C2HfTi2 in R-3m, rhombohedral by PBEsol => single-crystal elastic constant C33 279.0 GPa, single-crystal elastic constant C44 25.81 GPa, free-carrier plasma energy averaged over all directions 3.143 eV, ab-plane unscreened plasma frequency 3.448 eV, unscreened plasma frequency along c 2.419 eV, ⟨ρλ⟩ (orientational average) 17.63 10⁻¹⁶ Ω m²
Si4TiZn2Zr in P4mm, tetragonal by PBEsol => single-crystal elastic constant C33 203.5 GPa, single-crystal elastic constant C44 90.07 GPa, νH 0.222, isotropic aggregate VP 6.737 km s⁻¹, shear sound speed (polycrystalline) 4.027 km s⁻¹, θD from the mean sound velocity 541.5 K
Ca2GeSiZn2 in P-6m2, hexagonal by r2SCAN => single-crystal elastic constant C33 70.44 GPa, single-crystal elastic constant C44 39.53 GPa, νH 0.185, isotropic aggregate VP 5.492 km s⁻¹, shear sound speed (polycrystalline) 3.415 km s⁻¹, θD from the mean sound velocity 403.8 K
F6GaGeTl in P3, trigonal by r2SCAN => single-crystal elastic constant C33 14.07 GPa, single-crystal elastic constant C44 10.54 GPa, νH 0.271, isotropic aggregate VP 2.675 km s⁻¹, shear sound speed (polycrystalline) 1.498 km s⁻¹, θD from the mean sound velocity 194.1 K
AlAsGaN in P-4m2, tetragonal by HSE06 => single-crystal elastic constant C33 158.8 GPa, single-crystal elastic constant C44 81.16 GPa, νH 0.269, theoretical Vickers hardness (Hv, empirical model) 9.494 GPa, isotropic aggregate VP 6.436 km s⁻¹, shear sound speed (polycrystalline) 3.617 km s⁻¹
Mo3N6TiZr2 in P312, trigonal by PBEsol => single-crystal elastic constant C33 735.6 GPa, single-crystal elastic constant C44 242.1 GPa, νH 0.253, isotropic aggregate VP 8.388 km s⁻¹, shear sound speed (polycrystalline) 4.826 km s⁻¹, θD from the mean sound velocity 730.2 K
BaCa3O4 in P63/mmc, hexagonal by PBEsol => single-crystal elastic constant C33 247.3 GPa, single-crystal elastic constant C44 33.81 GPa, highest zone-center phonon frequency of the computed cell 571.3 cm⁻¹, νH 0.301, isotropic aggregate VP 5.962 km s⁻¹, shear sound speed (polycrystalline) 3.180 km s⁻¹
Mg4AuSn in I422 by PBEsol => single-crystal elastic constant C33 71.13 GPa, single-crystal elastic constant C44 9.19 GPa, νH 0.408, isotropic aggregate VP 3.586 km s⁻¹, shear sound speed (polycrystalline) 1.414 km s⁻¹, θD from the mean sound velocity 170.8 K
Cu2GaBTe4 in I-4 by PBEsol => single-crystal elastic constant C33 95.06 GPa, single-crystal elastic constant C44 43.38 GPa, highest zone-center phonon frequency of the computed cell 491.2 cm⁻¹, νH 0.285, isotropic aggregate VP 4.204 km s⁻¹, shear sound speed (polycrystalline) 2.306 km s⁻¹
GaPt2Y3 in P4/mmm, tetragonal by PBEsol => single-crystal elastic constant C33 127.0 GPa, single-crystal elastic constant C44 43.00 GPa, νH 0.327, isotropic aggregate VP 3.925 km s⁻¹, shear sound speed (polycrystalline) 1.990 km s⁻¹, θD from the mean sound velocity 240.3 K
AlNi2Ru3 in P3m1, trigonal by PBEsol => single-crystal elastic constant C33 450.6 GPa, single-crystal elastic constant C44 106.5 GPa, νH 0.286, isotropic aggregate VP 6.519 km s⁻¹, shear sound speed (polycrystalline) 3.570 km s⁻¹, θD from the mean sound velocity 510.1 K
Ga5IrTi in P4/mmm, tetragonal by PBEsol => single-crystal elastic constant C33 190.7 GPa, single-crystal elastic constant C44 45.72 GPa, νH 0.346, isotropic aggregate VP 4.526 km s⁻¹, shear sound speed (polycrystalline) 2.198 km s⁻¹, θD from the mean sound velocity 291.8 K
Ti2Zn in P63/mmc, hexagonal by HSE06 (remark: doubtful: a missing or small moment may come from starting with too little spin, or none) => single-crystal elastic constant C33 233.7 GPa, single-crystal elastic constant C44 63.00 GPa
Ag2MgSc3 in P4/mmm, tetragonal by PBEsol => single-crystal elastic constant C33 68.77 GPa, single-crystal elastic constant C44 52.04 GPa, free-carrier plasma energy averaged over all directions 3.925 eV, ab-plane unscreened plasma frequency 3.996 eV, unscreened plasma frequency along c 3.780 eV, ⟨ρλ⟩ (orientational average) 12.04 10⁻¹⁶ Ω m²
Cu2Mg3Rh in P4/mmm, tetragonal by PBEsol => single-crystal elastic constant C33 102.3 GPa, single-crystal elastic constant C44 67.95 GPa, νH 0.302, isotropic aggregate VP 5.040 km s⁻¹, shear sound speed (polycrystalline) 2.684 km s⁻¹, θD from the mean sound velocity 362.6 K
Ge2Mo3SiTa3 in P-62m, hexagonal by PBEsol => single-crystal elastic constant C33 342.7 GPa, single-crystal elastic constant C44 139.8 GPa, νH 0.285, isotropic aggregate VP 5.732 km s⁻¹, shear sound speed (polycrystalline) 3.145 km s⁻¹, θD from the mean sound velocity 419.6 K
Ca2F6Sr in P-31m, trigonal by vdW-DF-cx => single-crystal elastic constant C33 55.77 GPa, single-crystal elastic constant C44 32.44 GPa, νH 0.329, isotropic aggregate VP 5.404 km s⁻¹, shear sound speed (polycrystalline) 2.726 km s⁻¹, θD from the mean sound velocity 356.9 K
NTaV in P31m, trigonal by PBEsol => single-crystal elastic constant C33 479.2 GPa, single-crystal elastic constant C44 168.2 GPa, νH 0.272, isotropic aggregate VP 6.554 km s⁻¹, shear sound speed (polycrystalline) 3.669 km s⁻¹, θD from the mean sound velocity 535.9 K
Al5P4Sb in I-4, tetragonal by HISS => single-crystal elastic constant C33 133.8 GPa, single-crystal elastic constant C44 64.31 GPa, highest zone-center phonon frequency of the computed cell 443.5 cm⁻¹, νH 0.258, theoretical Vickers hardness (Hv, empirical model) 7.589 GPa, isotropic aggregate VP 7.290 km s⁻¹
Cu2Ge2ScY in P3m1, trigonal by PBEsol => single-crystal elastic constant C33 146.8 GPa, single-crystal elastic constant C44 79.93 GPa, νH 0.225, isotropic aggregate VP 5.539 km s⁻¹, shear sound speed (polycrystalline) 3.299 km s⁻¹, θD from the mean sound velocity 422.2 K
AgLa2Y in P4/mmm by r2SCAN => single-crystal elastic constant C33 52.41 GPa, single-crystal elastic constant C44 23.73 GPa, νH 0.334, isotropic aggregate VP 2.921 km s⁻¹, shear sound speed (polycrystalline) 1.457 km s⁻¹, θD from the mean sound velocity 155.3 K
BaCdIn3 in I-4m2, tetragonal by PBEsol => single-crystal elastic constant C33 75.46 GPa, single-crystal elastic constant C44 22.14 GPa, νH 0.286, isotropic aggregate VP 3.186 km s⁻¹, shear sound speed (polycrystalline) 1.743 km s⁻¹, θD from the mean sound velocity 189.8 K
HfTa2Nb3N6 in P-6m2 by PBEsol => single-crystal elastic constant C33 649.6 GPa, single-crystal elastic constant C44 191.8 GPa, νH 0.250, isotropic aggregate VP 7.159 km s⁻¹, shear sound speed (polycrystalline) 4.134 km s⁻¹, θD from the mean sound velocity 622.5 K
HfIr2Sc2 in P-3m1, trigonal by HSE12s => single-crystal elastic constant C33 177.2 GPa, single-crystal elastic constant C44 74.01 GPa, νH 0.326, isotropic aggregate VP 4.491 km s⁻¹, shear sound speed (polycrystalline) 2.281 km s⁻¹, θD from the mean sound velocity 281.9 K
Rb2Na2HgAs2 in R-3m by PBEsol => single-crystal elastic constant C33 39.27 GPa, single-crystal elastic constant C44 2.28 GPa, isotropic aggregate VP 2.452 km s⁻¹
C2N2Ti3V in R-3m, rhombohedral by PBEsol => single-crystal elastic constant C33 533.2 GPa, single-crystal elastic constant C44 222.4 GPa, νH 0.218, isotropic aggregate VP 10.17 km s⁻¹, shear sound speed (polycrystalline) 6.107 km s⁻¹, θD from the mean sound velocity 954.4 K
HfMo2Ti2 in R-3m, rhombohedral by PBEsol => single-crystal elastic constant C33 260.0 GPa, single-crystal elastic constant C44 61.94 GPa, free-carrier plasma energy averaged over all directions 4.071 eV, ab-plane unscreened plasma frequency 3.500 eV, unscreened plasma frequency along c 5.020 eV, ⟨ρλ⟩ (orientational average) 9.559 10⁻¹⁶ Ω m²
SnGeSi4 in I-4m2 by PBEsol => single-crystal elastic constant C33 129.1 GPa, single-crystal elastic constant C44 60.18 GPa, νH 0.234, theoretical Vickers hardness (Hv, empirical model) 7.596 GPa, isotropic aggregate VP 6.230 km s⁻¹, shear sound speed (polycrystalline) 3.672 km s⁻¹
Ru3Ni2Al5 in P4/mmm by PBEsol => single-crystal elastic constant C33 331.0 GPa, single-crystal elastic constant C44 118.3 GPa, νH 0.279, isotropic aggregate VP 6.766 km s⁻¹, shear sound speed (polycrystalline) 3.749 km s⁻¹, θD from the mean sound velocity 533.6 K
PtS3Se3Ti2 in P3m1, trigonal by rVV10 => single-crystal elastic constant C33 37.49 GPa, single-crystal elastic constant C44 13.93 GPa, νH 0.254
S3Se2TeZr3 in P3m1, trigonal by rVV10 => single-crystal elastic constant C33 43.41 GPa, single-crystal elastic constant C44 10.25 GPa, νH 0.249
Cu3Ga2Ni in P-3m1, trigonal by PBEsol => single-crystal elastic constant C33 257.8 GPa, single-crystal elastic constant C44 38.54 GPa, νH 0.382, isotropic aggregate VP 4.631 km s⁻¹, shear sound speed (polycrystalline) 2.022 km s⁻¹, θD from the mean sound velocity 293.4 K